Simulation summary

| Crystal | Symmetry | Theory | Mean distance between the phosphorus site and the 4 closest atoms [Å] |
|---|---|---|---|
| Ga$_{2}$AlP$_{2}$Sb | Cm, No. 8 | DFT-PBE | 2.410 |
| ordered In$_{0.25}$Al$_{0.75}$P | Pm, No. 6 | DFT-r2SCAN | 2.416 |
| ordered In$_{0.5}$Ga$_{0.25}$Al$_{0.25}$P | Cm, No. 8 | DFT-PBEsol | 2.456 |